Simulation summary

Ge7Sn (P3m1) was studied in PET-OMat-S (machine-learned potential), where its volume equals 25.5 A^3/atom.